At the HSE06 level, alpha-dibismuth trimolybdenum dodecaoxide (r²SCAN-relaxed geometry) shows a theoretical least direct gap of 3.71 eV. Experimentally, it has a band gap of 2.88 eV.

At the DD-r2SCANH with spin-orbit coupling level, alpha-cesium chloride (based on the r²SCAN-rVV10 crystal structure) shows a theoretical least direct gap of 8.42 eV. Experiment gives it a band gap of 8.3 eV.